First-principles data

A nearest-neighbor Vac$_{O}$–Si$_{Al}$ pair in rhombohedral LaAlO$_{3}$ (most stable geometry for each charge state) was studied in DFT-HSE06 (remark: rough, as the host's stress is far from linear; the pair may not be bound; the supercell may bias an open shell's anisotropy; not checked against measurements), where its (+3/+2) charge transition level above the VBM at -1.5% hydrostatic volume change equals 3.483 eV, its (+3/+2) charge transition level above the VBM at +1.5% hydrostatic volume change equals 3.561 eV, its ε(+3/+2) − E$_{VBM}$ at +2% biaxial (001) strain equals 3.505 eV, its thermodynamic transition level (+3/+2) relative to the valence band maximum, uniaxial stress along [100] giving -1% strain, energetically preferred orientation equals 3.441 eV and its thermodynamic transition level (+3/+2) relative to the valence band maximum, uniaxial stress along [100] giving +1% strain, energetically preferred orientation equals 3.501 eV.
Within DFT-HSE06, a nearest-neighbor N$_{O}$–Mg$_{Zr}$ pair in baddeleyite (ZrO$_{2}$) (most stable geometry for each charge state) (remark: the supercell may bias an open shell's anisotropy; not checked against measurements) is found to have a (+2/+1) charge transition level above the VBM at -1.5% hydrostatic volume change of 2.099 eV, a (+2/+1) charge transition level above the VBM at +1.5% hydrostatic volume change of 2.191 eV, an ε(+2/+1) − E$_{VBM}$ at +2% biaxial (001) strain of 2.113 eV, a (+2/+1) charge transition level above the VBM at -1% strain under uniaxial stress along [100] of 2.192 eV and a (+2/+1) charge transition level above the VBM at +1% strain under uniaxial stress along [100] of 2.085 eV.
Within DFT-HSE06, Zr on Sc's site next to a vacancy of O in cubic Sc2O3 in Ia-3 (in its lowest form at each charge) (remark: the supercell may bias an open shell's anisotropy; not checked against measurements) is found to have a (0/-1) charge transition level above the VBM at -1.5% hydrostatic volume change of 5.320 eV, a (0/-1) charge transition level above the VBM at +1.5% hydrostatic volume change of 5.247 eV, a thermodynamic transition level 0/-1 above the valence band edge for -2% biaxial strain on (001), in the most stable defect orientation of 5.247 eV, a thermodynamic transition level 0/-1 above the valence band edge for +2% biaxial strain on (001), in the most stable defect orientation of 5.122 eV, a thermodynamic transition level (0/-1) relative to the valence band maximum, uniaxial stress along [110] giving -1% strain, energetically preferred orientation of 5.282 eV and a thermodynamic transition level (0/-1) relative to the valence band maximum, uniaxial stress along [110] giving +1% strain, energetically preferred orientation of 5.252 eV.
A nearest-neighbor Cl$_{C}$–C$_{Si}$ pair in 4H-SiC (most stable geometry for each charge state) was studied in DFT-HSE06 (remark: its two charges lie on unlike sites or axes; not checked against measurements), where its (+2/+1) charge transition level above the VBM at -1.5% hydrostatic volume change equals 1.944 eV, its (+2/+1) charge transition level above the VBM at +1.5% hydrostatic volume change equals 1.973 eV, its ε(+2/+1) − E$_{VBM}$ at -2% biaxial (001) strain equals 1.840 eV, its ε(+2/+1) − E$_{VBM}$ at +2% biaxial (001) strain equals 1.884 eV, its thermodynamic transition level (+2/+1) relative to the valence band maximum, uniaxial stress along [100] giving -1% strain, energetically preferred orientation equals 1.882 eV and its thermodynamic transition level (+2/+1) relative to the valence band maximum, uniaxial stress along [100] giving +1% strain, energetically preferred orientation equals 1.925 eV.
A nearest-neighbor Sr$_{Hf}$–Nb$_{Hf}$ pair in monoclinic HfO$_{2}$ in P2$_{1}$/c (most stable geometry for each charge state) was studied in DFT-HSE06 (remark: the supercell may bias an open shell's anisotropy; not checked against measurements), where its (-1/-2) charge transition level above the VBM at -1.5% hydrostatic volume change equals 4.322 eV, its (-1/-2) charge transition level above the VBM at +1.5% hydrostatic volume change equals 4.231 eV, its ε(-1/-2) − E$_{VBM}$ at -2% biaxial (001) strain equals 4.466 eV, its ε(-1/-2) − E$_{VBM}$ at +2% biaxial (001) strain equals 4.161 eV, its (-1/-2) charge transition level above the VBM at -1% strain under uniaxial stress along [100] equals 4.315 eV and its (-1/-2) charge transition level above the VBM at +1% strain under uniaxial stress along [100] equals 4.223 eV.
Within DFT-HSE06, a nearest-neighbor Zr$_{La}$–Hf$_{La}$ pair in hexagonal La$_{2}$O$_{3}$ in P$\bar{3}$m1 (most stable geometry for each charge state) (remark: not checked against measurements) is found to have a (+2/0) charge transition level above the VBM at -1.5% hydrostatic volume change of 4.562 eV, a (+2/0) charge transition level above the VBM at +1.5% hydrostatic volume change of 4.512 eV, an ε(+2/0) − E$_{VBM}$ at -2% biaxial (001) strain of 4.570 eV, an ε(+2/0) − E$_{VBM}$ at +2% biaxial (001) strain of 4.405 eV, a thermodynamic transition level (+2/0) relative to the valence band maximum, uniaxial stress along [100] giving -1% strain, energetically preferred orientation of 4.507 eV and a thermodynamic transition level (+2/0) relative to the valence band maximum, uniaxial stress along [100] giving +1% strain, energetically preferred orientation of 4.510 eV.
A nearest-neighbor Te$_{Si}$–As$_{Si}$ pair in diamond cubic Si (most stable geometry for each charge state) was studied in DFT-HSE06 (remark: the pair may not be bound), where its (+2/+1) charge transition level above the VBM at -1.5% hydrostatic volume change equals 0.032 eV, its (+2/+1) charge transition level above the VBM at +1.5% hydrostatic volume change equals 0.074 eV and its thermodynamic transition level (+2/+1) relative to the valence band maximum, uniaxial stress along [110] giving +1% strain, energetically preferred orientation equals 0.026 eV.
Within DFT-HSE06, a nearest-neighbor Ta$_{Hf}$–Mg$_{Hf}$ pair in ordered Hf$_{0.5}$Zr$_{0.5}$O$_{2}$ in Pc (chemically ordered alloy, most stable configuration at every charge state) (remark: the supercell may bias an open shell's anisotropy; not checked against measurements) is found to have a (0/-1) charge transition level above the VBM at -1.5% hydrostatic volume change of 0.966 eV, a (0/-1) charge transition level above the VBM at +1.5% hydrostatic volume change of 0.952 eV, an ε(0/-1) − E$_{VBM}$ at -2% biaxial (001) strain of 1.008 eV, an ε(0/-1) − E$_{VBM}$ at +2% biaxial (001) strain of 0.927 eV, a (0/-1) charge transition level above the VBM at -1% strain under uniaxial stress along [100] of 0.945 eV and a (0/-1) charge transition level above the VBM at +1% strain under uniaxial stress along [100] of 0.970 eV.
Within DFT-HSE06, a nearest-neighbor K$_{i}$–Al$_{Si}$ pair in low quartz (SiO$_{2}$) (most stable geometry for each charge state) (remark: the supercell may bias an open shell's anisotropy; depends on the cell's size; not checked against measurements) is found to have a (+1/0) charge transition level above the VBM at -1.5% hydrostatic volume change of 0.555 eV, a (+1/0) charge transition level above the VBM at +1.5% hydrostatic volume change of 0.536 eV, an ε(+1/0) − E$_{VBM}$ at -2% biaxial (001) strain of 0.549 eV, an ε(+1/0) − E$_{VBM}$ at +2% biaxial (001) strain of 0.533 eV, a thermodynamic transition level (+1/0) relative to the valence band maximum, uniaxial stress along [100] giving -1% strain, energetically preferred orientation of 0.581 eV and a thermodynamic transition level (+1/0) relative to the valence band maximum, uniaxial stress along [100] giving +1% strain, energetically preferred orientation of 0.537 eV.
Within DFT-HSE06, a nearest-neighbor Be$_{Ga}$–As$_{Ga}$ pair in zinc-blende GaAs (most stable geometry for each charge state) is found to have a (+1/0) charge transition level above the VBM at -1.5% hydrostatic volume change of 0.730 eV, a (+1/0) charge transition level above the VBM at +1.5% hydrostatic volume change of 0.697 eV, a thermodynamic transition level +1/0 above the valence band edge for -2% biaxial strain on (001), in the most stable defect orientation of 0.659 eV, a thermodynamic transition level +1/0 above the valence band edge for +2% biaxial strain on (001), in the most stable defect orientation of 0.547 eV, a thermodynamic transition level (+1/0) relative to the valence band maximum, uniaxial stress along [110] giving -1% strain, energetically preferred orientation of 0.653 eV and a thermodynamic transition level (+1/0) relative to the valence band maximum, uniaxial stress along [110] giving +1% strain, energetically preferred orientation of 0.664 eV.
Al on Si's site next to C on N's site in beta-Si3N4 in P63/m (in its lowest form at each charge) was studied in DFT-HSE06 (remark: the supercell may bias an open shell's anisotropy; not checked against measurements), where its (+1/0) charge transition level above the VBM at -1.5% hydrostatic volume change equals 0.212 eV, its (+1/0) charge transition level above the VBM at +1.5% hydrostatic volume change equals 0.232 eV, its ε(+1/0) − E$_{VBM}$ at -2% biaxial (001) strain equals 0.219 eV, its ε(+1/0) − E$_{VBM}$ at +2% biaxial (001) strain equals 0.260 eV, its thermodynamic transition level (+1/0) relative to the valence band maximum, uniaxial stress along [100] giving -1% strain, energetically preferred orientation equals 0.235 eV and its thermodynamic transition level (+1/0) relative to the valence band maximum, uniaxial stress along [100] giving +1% strain, energetically preferred orientation equals 0.249 eV.
A nearest-neighbor H$_{i}$–Hf$_{Al}$ pair in corundum (Al$_{2}$O$_{3}$) (most stable geometry for each charge state) was studied in DFT-HSE06 (remark: the supercell may bias an open shell's anisotropy; not checked against measurements), where its (0/-1) charge transition level above the VBM at -1.5% hydrostatic volume change equals 7.615 eV, its (0/-1) charge transition level above the VBM at +1.5% hydrostatic volume change equals 7.498 eV, its ε(0/-1) − E$_{VBM}$ at -2% biaxial (001) strain equals 7.650 eV, its ε(0/-1) − E$_{VBM}$ at +2% biaxial (001) strain equals 7.255 eV, its thermodynamic transition level (0/-1) relative to the valence band maximum, uniaxial stress along [100] giving -1% strain, energetically preferred orientation equals 7.558 eV and its thermodynamic transition level (0/-1) relative to the valence band maximum, uniaxial stress along [100] giving +1% strain, energetically preferred orientation equals 7.473 eV.